Calculated properties

formula  space group  case  method  remark  volume [Å³/atom]
CsHF  C2/m  -  PET-OMat-S (machine-learned potential)  doubtful  25.5
orthorhombic YZn₂Ga₂  Fmmm  -  HSE  -  18.3
orthorhombic Mo₄Pt₃Ag  Cmm2  -  PET-OMat-S (machine-learned potential)  -  15.6
tetragonal MnAl  P4/mmm  at a pressure of 5 GPa  rVV10  -  12.4